DFT results

compound, space group, system, functional, remark, isotropic hyperfine parameter a for ²⁷Al [MHz], axial hyperfine coupling constant b of ²⁷Al with A∥ = a + 2b [MHz]
α-Al2O3, R-3c, "N on O's site next to N on O's site, charge +2, spin 1, about C1 symmetry, nucleus: Al with 5 O at 1.79 to 1.98 Å and 1 N at 2.25 Å, 2.25 Å from the atom with the most spin", PBEsol on HSE06 geometries, the isotropic part lacks core polarization, 12.2, 2.62
wurtzite AlN, -, "H_i-v_Al complex, charge +1, spin 3/2, about Cs symmetry, nucleus: Al with 4 N at 1.87 to 1.89 Å, 1.89 Å from the atom with the most spin", r2SCAN on HSE06 geometries, a state with opposed spins is lower; the ground state is unsure; the isotropic part lacks core polarization, -9.73, 0.29